Computed values

Q: What does PBE give for FeCo₂Ni (P4mm, no. 99)?
A: The unscreened plasma frequency along c is 5.583 eV, the mean ρ_0 × λ over crystal directions is 7.216 10⁻¹⁶ Ω m², the resistivity–mean free path product in the basal plane is 6.230 10⁻¹⁶ Ω m² and the ρλ figure of merit for c-axis transport is 10.56 10⁻¹⁶ Ω m².